| compound | symmetry | theory | effective mass of electrons [m0] |
|---|---|---|---|
| Mg2ZnPb3Se3Te3 | P31m | r2SCAN | 0.21 |